Calculations on Ni6SiO8 in Fm-3m with r2SCAN yield a total magnetic moment per atom of 0.00 μB/atom. With r2SCAN+rVV10, we obtain for Bi1 Cs2 In1 in #110 a total magnetic moment per atom of 0.00 μB/atom. Calculations on Al1 Cl9 Hg4 Tl2 in #2 with HSEsol yield a total magnetic moment per atom of 0.00 μB/atom. Calculations on Al1 Ge8 P1 in #44 with B3LYP yield a total magnetic moment per atom of 0.00 μB/atom.